A (001)-oriented surface of BaPbTi2O6 (space group Amm2, orthorhombic) was studied in r2SCAN+rVV10 (remark: may be polar), where its surface energy per unit area equals 1.20 J m-2.